{"compound": "titanium vanadium oxide TiV₃O₈", "space_group": "C222, orthorhombic", "method": "CHGNet 0.3.0 (machine-learned potential)", "remark": "doubtful: the cell and its end members may not have kept one structure", "enthalpy of mixing ΔH_mix from the I41/amd end members TiO₂ and VO₂ [meV/atom]": 2.738}